Calculated properties

tetragonal ScCu2 (space group I4/mmm) by RPBE → a-axis lattice constant 3.348 Å, unit-cell edge length c 8.4732 Å
one Re atom on suspended single-layer 1H-MoS2 with a vacancy cluster of one Mo plus three nearest-neighbour S atoms, cut from the top face, adatom arriving from the upper side, at its relaxed position, 77-atom periodic layer by r2SCAN+rVV10 → highest occupied level relative to vacuum on the atom side -5.71 eV, LUMO energy relative to the vacuum level on the atom's side -5.30 eV